Calculated properties

formula, symmetry, system, functional, remark, result
amorphous In-Ga-Zn oxide (In:Ga:Zn = 1:3:6), -, "Zn atom (bonded to 4 O; 3.62 Å from the defect) at interstitial H (charge -1; as a hydroxyl; nearest metals Zn at 2.6 Å, Zn at 2.7 Å, Zn at 2.9 Å, Ga at 3.0 Å and In at 3.2 Å)", LAK on r²SCAN geometries, "such values missed their lab check; a learned potential made the glass; it may ionize in a larger cell; metals trap two of the electrons, and in HSE06 such forms are almost never as stable as charge +1", quadrupole coupling C_Q of ⁶⁷Zn 10.9 MHz
amorphous In-Zn oxide (In:Zn = 1:5), -, "In atom (with a share of the trapped electrons; neighbours O at 2.15, 2.25 and 2.48 Å; nearest metal Zn at 2.71 Å; 2.31 Å from the defect) at an O vacancy holding one H (charge -1; as H on metal; the missing O was bonded to 2 In and 2 Zn; nearest metals Zn at 1.8 Å, Zn at 2.0 Å, In at 2.3 Å, In at 2.7 Å and Zn at 3.4 Å)", LAK ΔSCF on r²SCAN geometries, "not checked against measurements; a learned potential made the glass; it may ionize in a larger cell; metals trap two of the electrons, and in HSE06 such forms are almost never as stable as charge +1; without the cell's charged background, about 0.2 eV higher per unit of positive charge", core-level In 3d binding-energy shift (relative to its element's mean in the defect-free film) -0.78 eV
O vacancy in the interfacial region of orthorhombic HfO2(100) on amorphous SiO2, -, "d = 0.3 Å from interface 2 into the orthorhombic HfO2 layer, nearest neighbours 2 Hf, 1 Si", HSE06 hybrid DFT, one site in one model; this method missed its lab check, transition level above valence band of amorphous SiO2 (-1/-2) 5.96 eV; transition level below conduction band of amorphous SiO2 (-1/-2) 1.52 eV
MgZnSe2, "P-4m2, #115", "Li-on-Zn substitution, atomically ordered alloy", DD-RSH-CAM, -, "distance from the Li atom to its nearest neighbour, Se (charge +1) 2.37 Å; displacement of the Li atom from the lattice site (charge +1) 0.57 Å; distance from the Li atom to its nearest neighbour, Se (charge -1) 2.49 Å; displacement of the Li atom from the lattice site (charge -1) 0.01 Å"
isolated Ge adatom on Pt(111), -, -, RPBE, not checked against measurements, adsorption energy from the free atom (negative if bound) -4.913 eV
"6-atom Co cluster on the β-Si3N4(10-10) surface with NH2 and NH groups at 4.5 and 4.5 per nm², respectively", -, before reaction with the surface, DFT (PBEsol), the same calculation in r2SCAN+rVV10 missed its lab check; may include a change of the surface itself; an atom lies within the surface; the flat form isn't level, energy of the heaped or upright form less the flat-lying form -1.79 eV
α-Al2O3, R-3c, "F on O's site next to a vacancy of O, net spin 1 μB at charge 0 and 0 μB at charge -1", HISS, such values missed their lab check, vertical emission energy if radiative (electron capture at charge 0) 0.18 eV; vertical photoionization energy (electron release from charge -1) 3.01 eV; vertical emission energy if radiative (hole capture at charge -1) 6.44 eV; vertical photoionization energy (hole release from charge 0) 9.27 eV
atomic O on the Al-terminated γ-TiAl(110) surface, -, "indices of the four-atom cell, the most weakly bound atom of an adsorbed layer of 10.2 O atoms/nm² (7 per cell), with the others left on the surface, most stable site", rev-vdW-DF2, -, "largest displacement of a host atom (in the cell, from all its O atoms together) 0.48 Å; strain energy of the host lattice (in the cell, from all its O atoms together) 1.65 eV"
a single Ru adatom on monolayer MoSe2, -, -, HSE06//r²SCAN+rVV10, the same calculation in r2SCAN+rVV10 missed its lab check on barriers, hopping diffusion barrier in the easiest direction 0.867 eV
perovskite compound LaAlO3, -, "(111) layer biaxially strained by +2%, R-3c space group, pseudocubic axes a, b, c sorted from shortest to longest", r²SCAN+rVV10, this method missed its lab check; r2SCAN+rVV10 missed a lab check of how strain shifts anatase's soft mode, soft-mode share of the ionic permittivity along a 0.52; soft-mode share of the ionic permittivity along b 0.52
RhSi, Pnma, "dissolved Li, rich limits set by the pure elements or spontaneous vacancies, ignoring other compounds", RPBE on r²SCAN geometries, the same calculation in r2SCAN missed its lab check, "equilibrium activation energy of diffusion by Si vacancies, from its most stable site (Rh-rich) 1.72 eV; equilibrium activation energy of diffusion by Si vacancies, from its most stable site (Si-rich) 4.84 eV"
2H-MoSe2 (P63/mmc) with a substitutional N_Se density of 3.2×10²⁰ cm⁻³ (1% of the Se sublattice), -, "bulk layered material, ordered neutral dopants, lattice constants fixed at pristine r2SCAN+rVV10 values, SOC neglected", TASK on r²SCAN+rVV10 geometries, not checked against measurements; its carriers are neither clearly free nor bound, shift of the conduction band edge on doping (aligned at the host's cores) 0.025 eV; spectral weight kept by the conduction band edge 94 %; share of the conduction band edge on N 0.0 %; spin splitting of the conduction band edge (minority minus majority) 0.009 eV
acid hydrolysis of the Ga–O bond in the Ga2O3 cluster model GaF2(H2O)-OGa(OH)2(H2O) by aqueous H3O⁺, -, hydrolysis in 1 M etchant with 3 extra explicit solvent waters, ωB97M-V/SMD//B3LYP-D4, "this method missed its lab check; the change with temperature is unreliable; the metal has fewer neighbors than in many solids, so may react far more easily than its film; the metal may hold too few waters; ωB97M-V's barriers on metals are below measured ones; forms with a further bridge, which can be much lower, were left out", "Gibbs energy barrier at 80 °C (largest rise from the reactants or any minimum reached first) 49.8 kJ/mol; log10 of the Eyring rate per bond in s⁻¹ (80 °C, 1 mol/L of etchant) 5.5; Gibbs energy barrier at 160 °C (largest rise from the reactants or any minimum reached first) 52.3 kJ/mol; log10 of the Eyring rate per bond in s⁻¹ (160 °C, 1 mol/L of etchant) 6.6"
gaseous Ru(CO)(PH3), -, name: carbonyl(phosphine)ruthenium, G0W0@ωB97X-D3(BJ)//ωB97X-D3(BJ), not checked against measurements; a ground state's spin is unsure, "binding energy of occupied level 1 (counted from the highest, with levels of like energy grouped) 6.7 eV; binding energy of occupied level 2 (counted from the highest, with levels of like energy grouped) 7.2 eV; binding energy of occupied level 3 (counted from the highest, with levels of like energy grouped) 7.5 eV; binding energy of occupied level 4 (counted from the highest, with levels of like energy grouped) 7.7 eV; binding energy of occupied level 5 (counted from the highest, with levels of like energy grouped) 8.3 eV; binding energy of occupied level 6 (counted from the highest, with levels of like energy grouped) 8.4 eV"
antipolar o-HfO2 (Pbca) with 6.25% of cation sites occupied by Al and 6.25% by P, -, "zero stress, one Hf28Al2P2O64 special quasirandom structure (SQS)", r2SCAN meta-GGA, not checked against measurements, shortest edge of the pseudocubic cell 5.015 Å; middle edge of the pseudocubic cell 5.071 Å; longest edge of the pseudocubic cell 5.165 Å
gaseous MnCp(CO)2(NH3), -, name: amminedicarbonyl(cyclopentadienyl)manganese, ωB97M-V//ωB97X-D3(BJ), -, Mn 3d share of the extra electron's orbital in the fragmented anion 39 %; C 2p share of the extra electron's orbital in the fragmented anion 36 %; O 2p share of the extra electron's orbital in the fragmented anion 20 %; share of the extra electron's orbital in the fragmented anion that lies outside the free atoms' occupied shells 4 %; root-mean-square radius of the extra electron's orbital in the fragmented anion 1.8 Å
hexagonal La2O3, -, "O self-interstitial adjacent to a Si-on-La substitution, q = +2, S = 1/2, approximate Cs symmetry", PBEsol on HSE06 geometries, -, net spin on all the La atoms 0.02 electrons; net spin on all the O atoms 0.98 electrons; net spin on all the Si atoms 0.00 electrons
β-Ga2O3, -, "O self-interstitial adjacent to a S-on-O substitution, global-minimum configuration found for each charge state", DD-r²SCAN, not checked against measurements, relaxation volume (charge 0) 19.6 Å³; slope of the formation energy with tensile biaxial strain in the (001) plane (charge 0) -242 meV/%; slope of the formation energy with tensile strain under uniaxial stress along [100] (charge 0) -36 meV/%
C on O's site near the interface of amorphous Al2O3 on β-Ga2O3(-201), -, 3.4 Å inside β-phase Ga2O3 from interface #1, r2SCAN meta-GGA, one site in one model; a metastable level in HSE06; the same calculation in HSE06 missed its lab check, transition level above valence band of β-Ga2O3 (+1/0) 2.21 eV; transition level above valence band of β-Ga2O3 (0/-1) 1.93 eV
the reaction AlH2(hfac)* → AlH2* + hfac* on Al/Cu-terminated η2-CuAl(001) (axes b < c < a), -, hfac: hexafluoroacetylacetonate, harmonic transition-state theory on r²SCAN+rVV10//rev-vdW-DF2, "the same calculation in rev-vdW-DF2 missed its lab check on barriers; only an estimate, as no saddle converged", "log10 of the forward rate constant in s⁻¹ (200 °C) -1.0; log10 of the forward rate constant in s⁻¹ (300 °C) 1.5; log10 of the forward rate constant in s⁻¹ (400 °C) 3.3; log10 of the backward rate constant in s⁻¹ (300 °C, per site at unit coverages) 9.2; log10 of the reaction probability per collision from the gas (300 °C) 0.0"
amorphous SiO2 surface with an OH density of 4.1 nm⁻², -, "etch step (*O)Si(OH)3 + H2O(g) → *OH + Si(OH)4(g) (H2O breaking the last Si-O back bond, with a neighbouring group of the surface as the proton's relay; once the site has reacted with 1 H2O), initial d(Si–O) = 1.61, 1.62, 1.63, 1.64 Å at one Si site, 1.45 nm² supercell", ωB97M-V//r²SCAN+rVV10 with a CCSD(T) cluster correction, "not checked against measurements; one patch of a glass that a learned potential made; one site of one small amorphous model; the surface is metastable, as it has a lower form", adsorption energy before reaction (negative if bound) -0.70 eV
YSi, "Cmcm, #63", "vacancies created by randomly removing Si atoms, 12% Si-site defects, equivalent to 6.2 in every 100 lattice sites, spins initialized ferromagnetically", DFT (PBEsol), relaxed without spin, rough share of the projected density of states at the Fermi level (on Y) 91 %; rough share of the projected density of states at the Fermi level (on Si) 9 %
amorphous In-Zn oxide (In:Zn = 1:1), -, "Zn atom (bonded to 5 O at 1.96 to 2.15 Å), defect-free, quenched sample 5", r²SCAN with semicore states, such values missed their lab check; a learned potential made the glass, quadrupole coupling C_Q of ⁶⁷Zn 15.0 MHz
"MFM capacitor at V = 0 (film: Pca21 HfO2 (111), both electrodes: Ru (0001))", -, "6 cation planes thick, hcp Ru strained to fit the film, abrupt single-domain model, polarization counted from cubic fluorite, with 1/2 F added for each outermost cation at its top interface, polarized toward the top interface", r²SCAN+rVV10, not checked against measurements, out-of-plane zero-field polarization of the structure in the film's middle (counted from cubic fluorite) 35.2 μC/cm²; electric displacement field in the film's middle 35.4 μC/cm²; out-of-plane strain in the film's middle (relative to the bulk at the same in-plane lattice) -0.1 %; mean out-of-plane polar cation-anion offset in the bulk 0.17 Å
zincblende SiGe, "F-43m, #216", "vacant Si site adjacent to a Sn-on-Ge substitution, an ordered alloy, charge 0, spin 1, about C3v symmetry, nucleus: Ge with 4 Si at 2.39 to 2.41 Å, 4.01 Å from the atom with the most spin, mean of 6 alike", r²SCAN on HSE06 geometries, the ground state is unsure; probably depends on the cell's size, net spin on the atom (in its Voronoi cell) 0.028 electrons
4H-SiC (P63mc) with S on 6.25% of the C sites (3.0×10²¹ cm⁻³), -, "periodic array of neutral dopants, site beside 4 Si (hexagonal), at the undoped r2SCAN lattice, site symmetry 3m, no spin-orbit coupling", r2SCAN meta-GGA, "not checked against measurements; the structure may be peculiar to so small a cell; another form is close in energy, and other methods may prefer it", calculated mean energy of the impurity band in the gap (above the valence band edge) 1.33 eV; calculated bottom of the impurity band in the gap (above the valence band edge) 0.22 eV; calculated top of the impurity band in the gap (above the valence band edge) 1.89 eV; filling of the impurity band in the gap 100 %; share on S of the impurity band in the gap 8 %; share on S's neighbors of the impurity band in the gap 38 %
elementary step CH3CCHCCH* + * → CH3CCHC* + CH* on Al-terminated Ni2Al3(10-11), -, -, harmonic transition-state theory on RPBE//rev-vdW-DF2, -, "log10 of the forward rate constant in s⁻¹ (200 °C) -2.2; log10 of the forward rate constant in s⁻¹ (300 °C) 0.6; log10 of the forward rate constant in s⁻¹ (400 °C) 2.5; log10 of the backward rate constant in s⁻¹ (300 °C, per site at unit coverages) -9.0"
wurtzite AlN, P63mc, "Co on Al's site, charge +1, 5 unpaired electrons", r²SCAN + T-matrix, not checked against measurements; the defect's scattering is probably a little low; a charged defect's resonance can depend on the cell's size; leaves out scattering by the defect's spin or reorientation, "lowest resonant phonon-scattering frequency (sharp or broad, from the scattering phase shifts) 6.5 THz"
the reaction RuCl2(CO)3* + H* → RuCl(CO)3* + HCl* on Ru(0001), -, -, harmonic transition-state theory on optB88-vdW//rev-vdW-DF2, "the same calculation in rev-vdW-DF2 missed its lab check on barriers; a ligand is bound by another atom than usual; the path's real top is probably higher; only an estimate, as no saddle converged", "log10 of the backward rate constant in s⁻¹ (300 °C, per site at unit coverages) 8.0"
4H-SiC, "P6_3mc, #186", "Be-on-C substitution, 4H polytype, charge +2, on the C site with 4 Si at 1.89 Å, atom: Be with 3 C at 1.83 to 1.84 Å and 6 Si at 2.20 to 2.44 Å, part of the defect", r²SCAN ΔSCF, "such values missed their lab check, which had only other elements", core-level Be 1s binding-energy shift (relative to Be on Si's site at charge -2) 3.64 eV
"SiF4* ⟶ SiF3* + F* on a 5.1 nm⁻² Cl-precovered, Si-terminated IrSi(011) surface (b < a < c)", -, A = 1.57 nm², optB88-vdW//rev-vdW-DF2, not checked against measurements, reaction energy (each species adsorbed separately) 0.12 eV
monoclinic HfO2, -, "Ti-on-Hf substitution adjacent to a S-on-O substitution, charge -2, spin 1, on the O site with 3 Hf at a mean 2.08 Å, about C1 symmetry, nucleus: Hf with 6 O at 2.02 to 2.29 Å and 1 S at 2.51 Å, 3.46 Å from the atom with the most spin", HSE06 hybrid DFT, -, net spin on the atom (in its Voronoi cell) 0.009 electrons; net s spin on the atom (in its PAW sphere) 0.001 electrons; net d spin on the atom (in its PAW sphere) 0.006 electrons